A B atom (in a molecule with no bond to the surface; bonded to 3 N) of intact adsorbed B(NMe2)3 on α-cristobalite SiO$_2$(101) surface with 4.9 single silanol groups per nm² (at a coverage of 0.61/nm²) was studied in r2SCAN on r2SCAN+rVV10 geometries, where its Bader charge of B (ground state) equals 2.21 e, its Bader charge of B (with the core hole, counting its charge) equals 1.41 e and its adsorbate's gain of Bader electrons with the core hole (which overstates the charge transfer) equals 0.07. One impact of a neutral 50 eV Ar atom on hydroxylated monoclinic HfO$_2$($\bar{1}$11), 2.3 terminal and 2.3 bridging OH groups per square nanometre (incident along the normal, aimed at a point 0.1 Å from the highest Hf atom, on a line that passes 1.78 Å from O 0.7 Å below the top and 0.10 Å from Hf 1.7 Å below the top, slab at 0 K, depths below the host's highest atom, negative above it) was studied in r2SCAN molecular dynamics (remark: the pseudopotentials make the closest collision's repulsion too high; one trajectory, not a mean), where its distance from the projectile to its nearest atom (at 26.7 fs) equals 1.67 Å, its distance from the projectile to its nearest atom (at 34.1 fs) equals 2.69 Å, its distance from the projectile to its nearest atom (at 40.5 fs) equals 2.91 Å and its distance from the projectile to its nearest atom (at 46.9 fs) equals 3.11 Å.